crystal & symmetry & case & method & remark & step-step repulsion strength A (energy per length A/w² at step spacing w) [meV Å] \\
\hline
cobalt disilicide & - & densely packed step exposing a triangular microfacet (step B) on the (111) facet, CaF2-type, no reconstruction, step one layer high & DFT-PBEsol & not checked against measurements; not resolved from the numerical error & 375 \\
Cu & Fm-3m & step along [001] on the (110) surface, unreconstructed, one layer high & RPBE on rescaled PBEsol geometries & not checked against measurements; not resolved from the numerical error & 15 \\
WSi2 & - & step along [1-10] on the (110) surface, C11b structure, unreconstructed, one layer high & r2SCAN+rVV10 on rescaled PBEsol geometries & not checked against measurements; not converged with the slab's thickness or the k-mesh; the unreconstructed terrace may be unstable against steps; not resolved from the numerical error & -461 \\